Calculated properties

Calculations on C16H30Si2 in P-1, triclinic with r²SCAN+rVV10 yield a calculated band gap of 3.9 eV. Calculations on Nb14WMn in P4/mmm, tetragonal with r²SCAN yield a calculated band gap of 0.0 eV. With HSE, we obtain for Fr5AgO2Se in P4/mmm, tetragonal a calculated band gap of 1.8 eV. With HSE, we obtain for CePt3Si in P4mm, tetragonal a calculated band gap of 0.0 eV. In the lab, it shows a band gap of 0 eV (tetragonal P4mm, a metal, no gap).